DFT results

crystal; space group; theory; single-crystal elastic constant C44 [GPa]; polycrystalline Poisson's ratio ν (Hill average)
LiBeP; P-6m2; PET-MAD-S 1.6 (machine-learned potential); 7.58; 0.270